Simulation summary

Formula & Symmetry & Case & Functional & V/N [Å^3/atom] \\
\hline
YNbN$_2$ & No. 194 & +4.5% equibiaxial strain in (0001) & HISS & 12.8 \\